Computed values

Calculations on the (101) surface of La6Co13Sn (I4/mcm) (ending in Co over La and, on the other side, ending in La over Co and Co) with r²SCAN yield an averaged surface energy E_surf of 1.44 J/m^2 and a directionally averaged mean tensile surface stress f of 1.0 N/m.

With r²SCAN, we obtain for the (010) surface of Cu2CdGeSe3S (Cm) (ending in CuSe over CuSe and, on the other side, ending in CdGeSeS over CuSe) an averaged surface energy E_surf of 0.51 J/m^2 and a directionally averaged mean tensile surface stress f of 0.6 N/m.

With r²SCAN+rVV10, we obtain for the (101) surface of Mg2HgCdSe4 (I-42m) (ending in half a plane of Hg over Se) an averaged surface energy E_surf of 0.70 J/m^2, an E_SS − E_V (filled surface states) of 0.96 eV and a directionally averaged mean tensile surface stress f of 0.1 N/m.

Calculations on the (110) surface plane of BaPt4Ge12 (Im-3) (outermost layer 2 Ge, subsurface Pt2Ge2 and, on the other side, outermost layer Ge, subsurface 2 Ge) with r²SCAN yield an averaged surface energy E_surf of 0.96 J/m^2 and a directionally averaged mean tensile surface stress f of -0.5 N/m.

With r²SCAN+rVV10, we obtain for the (100) surface plane of ordered In0.25Al0.75Sb (P-43m) (outermost layer In (out of InAl), subsurface 2 Sb and, on the other side, outermost layer Al (out of InAl), subsurface 2 Sb) an averaged surface energy E_surf of 0.88 J/m^2, an E_CBM − E_SS (lowest unoccupied surface state) of 0.58 eV and a directionally averaged mean tensile surface stress f of 0.4 N/m.

Calculations on the (110) surface plane of Al2SiO (I-42d) (outermost layer SiO, subsurface Al and, on the other side, outermost layer Al, subsurface Al) with r²SCAN yield an averaged surface energy E_surf of 0.72 J/m^2 and a directionally averaged mean tensile surface stress f of -0.1 N/m.

With r²SCAN, we obtain for the (100) surface plane of MoBe12 (I4/mmm) (outermost layer MoBe4, subsurface Be and, on the other side, outermost layer Be, subsurface Be and 4 Be) an averaged surface energy E_surf of 2.47 J/m^2 and a directionally averaged mean tensile surface stress f of 1.4 N/m.

Calculations on the (110) surface plane of Ti6Rh7Al16 (Fm-3m) (outermost layer TiAl2 (out of Ti2Al2), subsurface 2 Al and, on the other side, outermost layer Ti (out of Ti2Al2), subsurface Ti2Rh3Al8) with r²SCAN yield an averaged surface energy E_surf of 1.87 J/m^2 and a directionally averaged mean tensile surface stress f of 2.0 N/m.

With r²SCAN, we obtain for the (100) surface of MgInCr4Se8 (F-43m) (ending in half a plane of In over 2 Se) an averaged surface energy E_surf of 0.55 J/m^2 and a directionally averaged mean tensile surface stress f of 1.6 N/m.

Calculations on the (001) surface plane of TiPt5Ga (P4/mmm) (outermost layer Ga, subsurface 2 Pt and, on the other side, outermost layer 2 Pt, subsurface TiPt) with r²SCAN yield an averaged surface energy E_surf of 1.75 J/m^2 and a directionally averaged mean tensile surface stress f of 0.6 N/m.

With r²SCAN, we obtain for the (001) surface of FePt5 (Cmmm) (ending in 3 Pt over FePt2 and, on the other side, ending in FePt2 over 3 Pt) an averaged surface energy E_surf of 2.17 J/m^2 and a directionally averaged mean tensile surface stress f of 2.8 N/m.

Calculations on the (0001) surface plane of SrAlGe (P-6m2) (outermost layer AlGe, subsurface Sr and, on the other side, outermost layer Sr, subsurface AlGe) with r²SCAN yield an averaged surface energy E_surf of 0.87 J/m^2 and a directionally averaged mean tensile surface stress f of 1.1 N/m.

Calculations on the (100) surface plane of TbAgAs2 (Pnma) (outermost layer Tb, subsurface As and, on the other side, outermost layer 2 As, subsurface Tb) with r²SCAN yield an averaged surface energy E_surf of 1.37 J/m^2 and a directionally averaged mean tensile surface stress f of -0.9 N/m.

With r²SCAN, we obtain for the (110) surface plane of Ag2Al2SeS3 (C2) (outermost layer Se, subsurface Al and, on the other side, outermost layer Ag, subsurface S) an averaged surface energy E_surf of 0.50 J/m^2 and a directionally averaged mean tensile surface stress f of 0.0 N/m.

With r²SCAN, we obtain for the (10-10) surface plane of La5Sn3 (P63/mcm) (outermost layer LaSn, subsurface La and, on the other side, outermost layer La, subsurface La and Sn) an averaged surface energy E_surf of 0.82 J/m^2 and a directionally averaged mean tensile surface stress f of 0.6 N/m.

Calculations on the (001) surface plane of SrNiGe3 (I4mm) (outermost layer half a plane of Sr, subsurface Ge and, on the other side, outermost layer half a plane of Sr, subsurface Ni) with r²SCAN yield an averaged surface energy E_surf of 1.11 J/m^2 and a directionally averaged mean tensile surface stress f of 0.1 N/m.

Calculations on the (10-11) surface plane of Ta2CoAl3 (R-3m) (outermost layer CoAl2, subsurface Ta and, on the other side, outermost layer Ta, subsurface Al) with r²SCAN yield an averaged surface energy E_surf of 2.25 J/m^2 and a directionally averaged mean tensile surface stress f of 1.8 N/m.

Calculations on the (001) surface of HfZr3N (Pmn21) (ending in half a plane of N over HfZr3) with r²SCAN yield an averaged surface energy E_surf of 2.09 J/m^2 and a directionally averaged mean tensile surface stress f of 1.2 N/m.

With r²SCAN, we obtain for the (101) surface plane of ErCu2Si2 (I4/mmm) (outermost layer Er, subsurface Cu and, on the other side, outermost layer Cu, subsurface Si) an averaged surface energy E_surf of 1.82 J/m^2 and a directionally averaged mean tensile surface stress f of 0.7 N/m.

Calculations on the (110) surface plane of Ca3Ni4Si4 (I-43m) (outermost layer CaNi2Si2, subsurface Ni and, on the other side, outermost layer Ni, subsurface Si) with r²SCAN yield an averaged surface energy E_surf of 1.30 J/m^2 and a directionally averaged mean tensile surface stress f of 0.8 N/m.

Calculations on the (0001) surface plane of Sb8S9 (R-3m) (outermost layer S, subsurface Sb, S, Sb, S and Sb and, on the other side, outermost layer S, subsurface Sb, S, Sb, S, S, Sb, S, Sb, S and Sb) with r²SCAN+rVV10 yield an averaged surface energy E_surf of 0.15 J/m^2, a cleavage energy of 18.6 meV/Å² and a directionally averaged mean tensile surface stress f of 0.1 N/m.

With r²SCAN, we obtain for the (011) surface plane of La3Cu2Sn2 (Immm) (outermost layer half a plane of La, subsurface Cu and, on the other side, outermost layer half a plane of La, subsurface Sn) an averaged surface energy E_surf of 1.13 J/m^2 and a directionally averaged mean tensile surface stress f of 0.5 N/m.

With r²SCAN, we obtain for the (101) surface plane of chalcopyrite ZnGeP2 (I-42d) (outermost layer P, subsurface Zn, P and Ge and, on the other side, outermost layer Zn, subsurface P and Ge) an averaged surface energy E_surf of 1.15 J/m^2 and a directionally averaged mean tensile surface stress f of 1.7 N/m.

With r²SCAN, we obtain for the (111) surface plane of perovskite-type SmRh3B (outermost layer B, subsurface SmRh3 and, on the other side, outermost layer SmRh3, subsurface B) an averaged surface energy E_surf of 2.12 J/m^2 and a directionally averaged mean tensile surface stress f of 1.9 N/m.